Computed values

GGA-PBEsol gives interstitial fluorine at the prism-plane ⟨a⟩-type edge dislocation in Zr (P6$_3$/mmc, #194) (dislocation with 1/3⟨11-20⟩ Burgers vector on the (1$\bar{1}$00) slip plane, line sense along [0001], supercell length 10.2 Å per defect along the line) a F nearest-neighbour distance in bulk of 2.33 Å and a Lowdin charge of F, bulk of -0.34 e.